DFT results

DFT (r2SCAN) gives HfTi3O8 (C222) a lattice parameter a of 5.415 Å, a b lattice parameter of 9.851 Å, a unit cell dimension c of 5.422 Å, a calculated density of 5.168 g/cm3 and a mean nearest-neighbour (NN) spacing of 1.944 Å.

DFT (PBEsol) predicts that CaIrO3-type gallium oxide has a relative total energy (R-3c phase taken as zero) of 246.1 meV atom⁻¹.